{"compound": "β-gallium(III) oxide", "space_group": "#12", "system": "Hf_Ga–V_Ga complex, charge 0, spin 1, on the Ga site with 4 O at a mean 1.84 Å and the Ga site with 4 O at a mean 1.84 Å, about C2h symmetry, nucleus: Hf with 6 O at 2.06 Å, part of the defect, 3.68 Å from the atom with the most spin", "method": "HSE", "Voronoi spin population of the atom [electrons]": -0.001, "integrated d spin density inside the atomic PAW sphere [electrons]": -0.001}